Computed values

CNH adsorbed on Al-terminated θ-CuAl2(001) was studied in rev-vdW-DF2 (remark: this method missed its lab check), where its ΔE_f (vs. CH4(g), NH3(g), H2(g)) equals 1.88 eV.
Within r²SCAN+rVV10, the reaction Si-Si + HF → Si-F + H-Si of one molecule with one Si-Si bond in silicon-rich amorphous SiN:H network in which H makes up 13% of the atoms (Si52N56H16 cell) (at one 2.33 Å bond picked as typical, with the attacked Si bonded to 3 N and 1 Si, and the leaving Si to 2 N and 2 Si at angles of 102°, 111° and 134° to the bond, at the transition state) (remark: the glass is a bond-switching model; other bonds change too) is found to have an imaginary-mode wavenumber with the rest of the host held rigid of 332 cm-1, a d(Si_attacked–Si_leaving) of 2.40 Å, a Si(attacked)–F(molecule) distance of 2.45 Å, a distance between the attacking molecule's fluorine and the transferring hydrogen of 1.43 Å and a distance between the leaving-group silicon and the transferring hydrogen of 1.65 Å.
the Zn-decorated Σ3(112)/[1-10] STGB in fcc-Cu (number of solute atoms per unit GB area = 1.6 nm⁻²) was studied in RPBE (remark: the same calculation in r2SCAN missed its lab check), where its lowest segregation energy E_seg,min with respect to the most stable solute site in bulk Cu (negative if bound) equals -0.06 eV.
Within r²SCAN-D4//ωB97X-D3(BJ), the reactant complex of the gas-phase oxidative addition Rh(acac)(CO) + NH3 → RhH(acac)(NH2)(CO) (singlet; acac: acetylacetonate) (remark: not checked against measurements) is found to have a ΔH_298 with respect to the isolated reactants of -165.9 kJ/mol.
3C-SiC (F-43m) with Bi on 1.56% of the Si sites (7.6×10²⁰ cm⁻³) (periodic array of neutral dopants, at the undoped r2SCAN lattice, no spin-orbit coupling) was studied in LAK on r²SCAN geometries (remark: the same calculation in HSE06 missed its lab check), where its computed band gap change of the undoped host at the same electron concentration in a jellium background equals -0.025 eV, its optical mass m_opt with the donors replaced by host atoms and jellium at the same free-electron count equals 0.350 m_e and its bare plasma frequency ω_p of the dopant-free host with equally many electrons in jellium equals 1.72 eV.
Si substituting for Ti at the metastable form of the coincidence interface of C54 TiSi2(001) with N-terminated TiN(111) (most stable site, one antisite atom per 1.38 nm², matched at 7:19 surface cells, rotated by 4.2°, TiN strained by -3.1% and -3.6%, with a the shortest axis and c the longest) was studied in DFT-r2SCAN (remark: an idealized interface, with no sites tried inside the TiN; the clean interface may be only metastable), where its r_min(Si-N), measured from the antisite atom equals 1.83 Å, its Bader atomic charge, Si antisite atom equals 1.83 e, its Hirshfeld magnetic moment of the Si antisite equals 0.00 μ_B and its Voronoi volume at the Si antisite site equals 11.4 Å³.
Within DFT-r2SCAN, ruthenium replacing gallium (RuGa) in CuAu-I ordered In0.5Ga0.5As (chemically ordered alloy, most stable configuration at every charge state) (remark: not checked against measurements) is found to have a ΔV_rel (q = +1, E_F = E_V) of -2.8 Å³, a relaxation volume in charge state +1 with the Fermi level at the conduction band minimum of 12.6 Å³, a change in formation energy per unit tensile biaxial strain in the (001) plane for charge state +1 with the Fermi level at the valence band maximum of -16 meV/% and a dE_f/dε under uniaxial stress ∥ [100] (tetragonal setting, tensile ε > 0, charge state +1, E_F = E_VBM) of -8 meV/%.
the gas-phase dissociative electron attachment e⁻ + InMePh → InPh⁻ + CH3 was studied in CCSD(T)//ωB97X-D3(BJ) (remark: not checked against measurements), where its 0 K thermochemical limit for the reaction equals 0.60 eV.
Within CCSD(T)//ωB97X-D3(BJ), gaseous SbEtCl2 (name: dichloro(ethyl)antimony) (remark: not checked against measurements) is found to have a vertical ionisation energy (VIE) of 9.47 eV, an IE_ad of 9.10 eV, an EA_ad of 1.55 eV and a vertical detachment energy of the anion of 3.21 eV.
The reaction O-H* + HfCp2Cl2 → O-Hf(C5H5)2Cl* + HCl (HfCp2Cl2 = dichlorobis(cyclopentadienyl)hafnium) on a-HfO2 slab with 6.7 surface OH per nm² (in-plane cell area 1.19 nm², pressure of the gas 10 Pa) was studied in transition-state theory on r²SCAN+rVV10 (remark: this method missed its lab check on sticking probabilities; one patch of a glass that a learned potential made), where its log10(r_net / s⁻¹) per site at 150 °C, competing reactions neglected equals 3.8, its log10(r_net / s⁻¹) per site at 250 °C, competing reactions neglected equals 3.9, its log10(r_net / s⁻¹) per site at 350 °C, competing reactions neglected equals 3.6 and its log10(r_net / s⁻¹) per site at 450 °C, competing reactions neglected equals 3.2.
Within B3LYP-D4/C-PCM, the fourth transition state in the aqueous cleavage of the Si-N bond of SiF3-N(SiH3)2 (a cluster model of silicon nitride) by acid hydrolysis with H3O⁺ (3 further explicit waters, etchant at 1 mol/L, associative path; at this point: Si-N breaks) is found to have a Si-N bond distance (bond to the leaving group) of 2.548 Å and a modulus of the imaginary frequency ω_i of 93 cm-1.
A Zn atom (with a share of the trapped electrons; neighbours O at 1.98 and 2.07 Å; nearest metal Zn at 2.41 Å; 2.55 Å from the defect) at an O vacancy holding one H (charge -1; as H on metal; the missing O was bonded to 2 In and 2 Zn; nearest metals In at 2.2 Å, In at 2.2 Å, Zn at 2.5 Å, Zn at 2.9 Å and Zn at 3.0 Å) in a-InGaZnO (In:Ga:Zn = 2:1:2) was studied in HSE06 on r²SCAN geometries (remark: such values missed their lab check; a learned potential made the glass; it may ionize in a larger cell; metals trap two of the electrons, and in HSE06 such forms are almost never as stable as charge +1; includes a lasting rearrangement of the glass), where its ⁶⁷Zn C_Q equals 36.2 MHz and its asymmetry η_Q of the quadrupole coupling tensor equals 0.53.
Within rev-vdW-DF2//r²SCAN+rVV10, the reaction HfCp(NMe2)3 → Hf(C5H5)(NMe2)2* + NMe2* (HfCp(NMe2)3 = (cyclopentadienyl)tris(dimethylamido)hafnium) at a full inhibitor layer of CF3COOH (bound by CF3COOH → C2O2F3* + ½ H2; 6.3 per nm²) on bare Ru(0001) slab (1.57 nm² periodic slab model) (remark: not checked against measurements; a surface atom is drawn up, over an unknown barrier; its electronic state is in doubt; the top may be a constrained point on the way into the layer) is found to have an E_TS relative to the separated reactants of 6.06 eV and a transition-state energy difference between the inhibited and uninhibited surfaces (inhibited − uninhibited, each at its best site) of 7.84 eV.
CHC(O)CC(C)O adsorbed on the Mo(321) surface was studied in r²SCAN+rVV10//rev-vdW-DF2 (remark: the same calculation in rev-vdW-DF2 missed its lab check), where its ΔE_f (vs. CH4(g), H2O(g), H2(g)) equals 4.08 eV.
gaseous MgCl(OSiMe3) (name: chloro(trimethylsiloxo)magnesium) was studied in ωB97M-V//ωB97X-D3(BJ) (remark: not checked against measurements), where its vertical ionisation energy (VIE) equals 9.80 eV, its IE_ad equals 8.96 eV, its E(neutral) − E(anion) with both at the neutral equilibrium geometry equals 0.27 eV, its EA_ad equals 0.77 eV and its vertical detachment energy of the anion equals 1.66 eV.
Within DFT-r2SCAN, Br on O's site in HfZrO4 in Cmmm (on the 4g site with 1 Hf + 2 Zr neighbours at a mean 2.10 Å) is found to have a number of unpaired electrons per defect of charge +1 of 0.0 and a number of unpaired electrons per defect of charge 0 of 1.